Calculated properties

Cu2GeTe2Se (Cmc21) was studied in r2SCAN+rVV10, where its bulk modulus B equals 61 GPa. The (221) surface of Ta3Pd (Pm-3n) was studied in r2SCAN meta-GGA, where its surface energy σ equals 2.74 J/m^2.